Calculated properties

We ran DFT (r2SCAN) on Co₃SrSi₂ (P6/mmm) and found that its 11 component of the elastic stiffness tensor in Voigt notation is 242 GPa, its 12 component of the elastic stiffness tensor in Voigt notation is 55.9 GPa, its 13 component of the elastic stiffness tensor in Voigt notation is 118 GPa, its 33 component of the elastic stiffness tensor in Voigt notation is 252 GPa and its 44 component of the elastic stiffness tensor in Voigt notation is 106 GPa. We ran DFT (r2SCAN) on Zn₂PdLa₂ (C2/m) and found that its 11 component of the elastic stiffness tensor in Voigt notation is 88.1 GPa, its 12 component of the elastic stiffness tensor in Voigt notation is 48.5 GPa, its 13 component of the elastic stiffness tensor in Voigt notation is 42.2 GPa, its 22 component of the elastic stiffness tensor in Voigt notation is 90.0 GPa, its 23 component of the elastic stiffness tensor in Voigt notation is 55.8 GPa and its 33 component of the elastic stiffness tensor in Voigt notation is 83.2 GPa. We ran DFT (r2SCAN) on Zn₃Sc₂La₃ (Immm) and found that its 11 component of the elastic stiffness tensor in Voigt notation is 65.5 GPa, its 12 component of the elastic stiffness tensor in Voigt notation is 39.1 GPa, its 13 component of the elastic stiffness tensor in Voigt notation is 37.5 GPa, its 22 component of the elastic stiffness tensor in Voigt notation is 96.5 GPa, its 23 component of the elastic stiffness tensor in Voigt notation is 21.3 GPa and its 33 component of the elastic stiffness tensor in Voigt notation is 81.0 GPa. We ran r2SCAN+rVV10 on Ba2SnS5 (P21/c) and found that its 44 component of the elastic stiffness tensor in Voigt notation is 22.9 GPa, its 55 component of the elastic stiffness tensor in Voigt notation is 22.4 GPa, its 66 component of the elastic stiffness tensor in Voigt notation is 26.5 GPa, its 15 component of the elastic stiffness tensor in Voigt notation is 0.7 GPa, its 25 component of the elastic stiffness tensor in Voigt notation is -3.8 GPa and its 35 component of the elastic stiffness tensor in Voigt notation is -1.5 GPa. When V₂NbP (Cmcm) is calculated with DFT (r2SCAN), the 44 component of the elastic stiffness tensor in Voigt notation is 111 GPa, the 55 component of the elastic stiffness tensor in Voigt notation is 127 GPa and the 66 component of the elastic stiffness tensor in Voigt notation is 124 GPa. When Ti5Si2Te (I4/mcm) is calculated with DFT (r2SCAN), the 11 component of the elastic stiffness tensor in Voigt notation is 301 GPa, the 12 component of the elastic stiffness tensor in Voigt notation is 64.9 GPa, the 13 component of the elastic stiffness tensor in Voigt notation is 78.0 GPa, the 33 component of the elastic stiffness tensor in Voigt notation is 228 GPa, the 44 component of the elastic stiffness tensor in Voigt notation is 95.4 GPa and the 66 component of the elastic stiffness tensor in Voigt notation is 92.5 GPa. When InAg₆Ba₁₂ (Im-3) is calculated with DFT (r2SCAN), the 11 component of the elastic stiffness tensor in Voigt notation is 28.7 GPa, the 12 component of the elastic stiffness tensor in Voigt notation is 7.8 GPa and the 44 component of the elastic stiffness tensor in Voigt notation is 7.9 GPa. We ran DFT (r2SCAN) on Mn₂ErSi₂ (I4/mmm) and found that its 11 component of the elastic stiffness tensor in Voigt notation is 216 GPa, its 12 component of the elastic stiffness tensor in Voigt notation is 112 GPa, its 13 component of the elastic stiffness tensor in Voigt notation is 76.1 GPa, its 33 component of the elastic stiffness tensor in Voigt notation is 235 GPa, its 44 component of the elastic stiffness tensor in Voigt notation is 106 GPa and its 66 component of the elastic stiffness tensor in Voigt notation is 123 GPa. We ran DFT (r2SCAN) on TiZrSc₃ (Amm2) and found that its 11 component of the elastic stiffness tensor in Voigt notation is 136 GPa, its 12 component of the elastic stiffness tensor in Voigt notation is 41.7 GPa, its 13 component of the elastic stiffness tensor in Voigt notation is 29.8 GPa, its 22 component of the elastic stiffness tensor in Voigt notation is 127 GPa, its 23 component of the elastic stiffness tensor in Voigt notation is 41.4 GPa and its 33 component of the elastic stiffness tensor in Voigt notation is 116 GPa. We ran DFT (r2SCAN) on GaTaTiN (P-6m2) and found that its 11 component of the elastic stiffness tensor in Voigt notation is 313 GPa, its 12 component of the elastic stiffness tensor in Voigt notation is 128 GPa, its 13 component of the elastic stiffness tensor in Voigt notation is 141 GPa, its 33 component of the elastic stiffness tensor in Voigt notation is 330 GPa and its 44 component of the elastic stiffness tensor in Voigt notation is 136 GPa. We ran r2SCAN+U on TiCr₂BiO₈ (Cmmm) and found that its 11 component of the elastic stiffness tensor in Voigt notation is 441 GPa, its 12 component of the elastic stiffness tensor in Voigt notation is 14.7 GPa, its 13 component of the elastic stiffness tensor in Voigt notation is 123 GPa, its 22 component of the elastic stiffness tensor in Voigt notation is 423 GPa, its 23 component of the elastic stiffness tensor in Voigt notation is 162 GPa and its 33 component of the elastic stiffness tensor in Voigt notation is 414 GPa. When RhSc₂Si₂ (C2/m) is calculated with DFT (r2SCAN), the 46 component of the elastic stiffness tensor in Voigt notation is -0.9 GPa.